DFT results

TiZrHf2S8 [P2/m] by GGA-PBE => hole mass (harmonic mean over directions) 0.580 m_e
S [P3121] by GGA-PBE (remark: doubtful: it relaxed to a cell whose proportions differ from the given one's by over 8%) => hole mass (harmonic mean over directions) 2.142 m_e, shear modulus (Hill average) 3.90 GPa, Young's modulus (Hill average) 9.79 GPa, elastic constant C11 2.34 GPa, elastic constant C12 0.89 GPa [lab value: S (Fddd): Young's modulus = 19.5 GPa; S (amorphous, glassy): shear modulus = 2.1 GPa (273 K)]
AlGa4P2As3 [R3m], +1% biaxial strain in the (0001) plane, other dimensions held by LDA => hole mass (harmonic mean over directions) 0.141 m_e, energy relative to the unstrained cell 2.529 meV/atom, mean in-plane stress, positive in tension 1.946 GPa
Ga2BP3 [Imm2] by PBE+D4 => hole mass (harmonic mean over directions) 0.237 m_e
GaS [R3m], +3.6% uniaxial strain along [0001], other dimensions held by GGA-PBE => hole mass (harmonic mean over directions) 0.498 m_e
SbI3Cl8 [P-1], -0.5% uniaxial strain along [100] by PBE+D3(BJ) (remark: doubtful) => hole mass (harmonic mean over directions) 2.974 m_e
TiSnSr2O6 [Pmm2] by GGA-PBEsol (remark: doubtful) => hole mass (harmonic mean over directions) 1.106 m_e
ordered Cd0.25Zn0.75S [P3m1], +4.5% shear strain between [0001] and [11-20] by revPBE+D3(BJ) => hole mass (harmonic mean over directions) 0.601 m_e
ordered MoS1.5Se0.5 [P3m1], -2% uniaxial strain along [0001] by vdW-DF-cx => hole mass (harmonic mean over directions) 0.729 m_e, energy relative to the unstrained cell 1.450 meV/atom, uniaxial stress, positive in tension -1.359 GPa
ordered InSe0.5S0.5 [P-6m2] by LDA (VWN) (remark: doubtful: the gap is so narrow that the bands may be inverted) => hole mass (harmonic mean over directions) 0.105 m_e
MoKS2 [P-1], -2% uniaxial strain along [100] by GGA-PBEsol (remark: doubtful) => hole mass (harmonic mean over directions) 2.002 m_e
cubic BaCl2, +0.5% uniaxial strain along [001] by LDA (remark: doubtful) => hole mass (harmonic mean over directions) 1.039 m_e
Pb2MoWO8 [I-4] by GGA-PBEsol => hole mass (harmonic mean over directions) 1.356 m_e
ordered CsCl0.5Br0.5 [Fm-3m] by WC => hole mass (harmonic mean over directions) 1.143 m_e
MnCaLi3As3 [R-3] by r²SCAN (remark: doubtful: the gap is so narrow that the bands may be inverted) => hole mass (harmonic mean over directions) 0.724 m_e
Si5Ge7 [P3] by LDA (remark: doubtful: the gap is so narrow that the bands may be inverted) => hole mass (harmonic mean over directions) 0.145 m_e